First-principles data

the strontium aluminum oxide Sr3Al2O6 (I4/mmm, tetragonal) was studied in G0W0 with the Bethe-Salpeter equation (from r2SCAN), where its lowest G₀W₀-BSE excitation energy at Q = 0 equals 3.92 eV and its calculated binding energy of the exciton associated with the optical gap equals 0.81 eV.
the indium gallium nitride InGa3N4 (Cm, monoclinic) was studied in G0W0 with the Wannier-Mott model (from r2SCAN), where its lowest G₀W₀-BSE excitation energy at Q = 0 equals 2.27 eV.
Within G0W0 with the Bethe-Salpeter equation (from r2SCAN), the barium lanthanum zinc oxide BaLa2ZnO5 (I4/mcm, tetragonal) is found to have a lowest G₀W₀-BSE excitation energy at Q = 0 of 5.12 eV and a calculated binding energy of the exciton associated with the optical gap of 0.49 eV.
Within G0W0 with the Bethe-Salpeter equation (from r2SCAN), Ca2Ge3O8 (C2/m) is found to have a lowest G₀W₀-BSE excitation energy at Q = 0 of 5.72 eV and a calculated binding energy of the exciton associated with the optical gap of 0.47 eV.
Within G0W0 with the Bethe-Salpeter equation (from r2SCAN), beta-HfMo2O8 (C2/c, monoclinic) is found to have a lowest G₀W₀-BSE excitation energy at Q = 0 of 3.99 eV and a calculated binding energy of the exciton associated with the optical gap of 1.09 eV.
Within G0W0 with the Bethe-Salpeter equation (from r2SCAN), zabuyelite (Li2CO3) is found to have a lowest G₀W₀-BSE excitation energy at Q = 0 of 6.18 eV and a calculated binding energy of the exciton associated with the optical gap of 3.55 eV.
Within G0W0 with the Bethe-Salpeter equation (from r2SCAN), NaAcS2 (I41/amd) is found to have a lowest G₀W₀-BSE excitation energy at Q = 0 of 4.09 eV.
Er(OH)Se (P21/m, monoclinic) was studied in G0W0 with the Bethe-Salpeter equation (from r2SCAN) (remark: 4f levels left out), where its lowest G₀W₀-BSE excitation energy at Q = 0 equals 4.21 eV and its calculated binding energy of the exciton associated with the optical gap equals 0.37 eV.